Compound & System & Method & Remark & E(modified film + released H2O) − E(bare film + consumed HF), per pair of charges added to the faces [eV] \\
\hline
isolated slab with 6 metal-atom layers built from bulk ferroelectric Pca21 Hf0.5Zr0.5O2 in the (001) orientation & [001] polar axis, alternating Hf/Zr cation planes, F⁻ adsorption on the positive face and F-for-O substitution on the negative face, 1 of each per 53 Å² (1×2) cell & HSE06 on r²SCAN+rVV10 geometries & not checked against measurements; includes the effect of the field from its faces' net charge; rough, as the bare film leaves this phase & -0.078 \\